- orthorhombic BaSrPt2Ge6 (Amm2, no. 38): SOGGA atomic volume 20.4 Å³ per atom
- tetragonal Mg2Y6GaSi3 (I4mm, no. 107): r2SCAN (remark: doubtful: the cell and its end members may not have kept one structure) ΔE_mix vs. P4/mmm MgY3Ga2 and P4/mmm MgY3Si2 5.185 meV per atom
- tetragonal Ti3ReNi2 (P4/mmm, no. 123), uniaxial strain ε = +1.5% along [100]: HSE06 (remark: without LO-TO splitting) top zone-centre optical mode 338 1/cm
- Hf2TaNbS4Se4 (C2/m): HSE06+D3(BJ) calculated Eg 0.00 eV
- triclinic SiGeN2O (P1, no. 1), +0.75% equibiaxial strain in (001): PBEsol strain energy per atom 0.958 meV per atom, average of the two in-plane principal stresses (tension taken as positive) 1.694 GPa
- rhombohedral In3GaNAs3 (R3m, no. 160): PBEsol lowest optical phonon frequency at Γ (imaginary shown as negative) -44.91 1/cm
- rhombohedral RbCl3 (R-3m, no. 166), lattice parameters set to KCl3 values: DD-r2SCANH calculated Eg 6.15 eV
- trigonal In7AlN8 (P3m1, no. 156): PBEsol calculated Eg 0.00 eV
- cubic Pd2NiSn (Fm-3m, no. 225): SevenNet-0 (machine-learned potential) lowest optical phonon frequency at Γ (imaginary shown as negative) 93.56 1/cm
- V4NbB4 (I4/m): r2SCAN density 5.641 g/cm³, nearest-neighbor distance averaged over all atoms 2.115 angstrom, lattice constant a 6.897 angstrom, cell parameter along the c axis 4.207 angstrom, average distance from the B site to its 6 nearest neighbors 2.140 angstrom
- orthorhombic KLiCu2Br4 (I222, no. 23): HISS atomic volume 28.6 Å³ per atom
- orthorhombic Ga4NP2Bi (Pmm2, no. 25): sX-LDA calculated Eg 0.00 eV
- rhombohedral Cd5SSeTe3 (R3m, no. 160), lattice parameters set to Hg5SSeTe3 values: PET-MAD-S 1.6 (machine-learned potential) (remark: without LO-TO splitting) top zone-centre optical mode 259 1/cm
- B5N4P (I-4m2): r2SCAN lattice constant a 2.689 angstrom, cell parameter along the c axis 19.11 angstrom, density 3.389 g/cm³, nearest-neighbor distance averaged over all atoms 1.630 angstrom
- hexagonal ScPdSi (P63/mmc, no. 194), lattice parameters set to LaPdSi values: LDA density of states within about 0.2 eV of the Fermi energy 0.916 states/eV per atom
- InTe (Fm-3m): r2SCAN (remark: without LO-TO splitting) top zone-centre optical mode 82 1/cm
- LaSc2InN (P4/mmm): r2SCAN+SOC density of states within about 0.4 eV of the Fermi energy 0.578 states/eV per atom
- wurtzite SiGe: M08-HX calculated Eg 2.83 eV; vs experimental value: Si0.5Ge0.5 (alloy, amorphous): optical gap = 1.43 eV (film, hydrogenated a-Si,Ge:H, about 50 at.% Ge, magnetron sputtered, Tauc plot)
- tetragonal RbCl2 (I4/mmm, no. 139): HSE06 lattice constant a 4.628 angstrom, cell parameter along the c axis 21.71 angstrom, density 2.234 g/cm³, nearest-neighbor distance averaged over all atoms 2.746 angstrom
- Au (Fm-3m), +3% uniaxial strain along [110], other dimensions held: r2SCAN (remark: doubtful) strain energy per atom 8.545 meV per atom
- monoclinic BiTeS2 (C2, no. 5): rVV10 atomic volume 30.6 Å³ per atom
- cubic RhSi2 (Fm-3m, no. 225): r2SCAN density of states within about 0.4 eV of the Fermi energy 0.299 states/eV per atom, VRH shear modulus G 30.08 GPa, Hill-averaged Young's modulus 85.29 GPa, elastic tensor component C11 190.6 GPa, elastic tensor component C12 164.2 GPa, elastic tensor component C44 51.71 GPa
- theta-Al2O3, +2% equibiaxial strain in (001): HSE06 calculated Eg 6.30 eV; vs experimental value: unstrained Al2O3 (θ, C2/m): band gap = 7.4 eV
- orthorhombic Cd2ZnS2Te (Imm2, no. 44): Stillinger-Weber (force field) lowest optical phonon frequency at Γ (imaginary shown as negative) 84.39 1/cm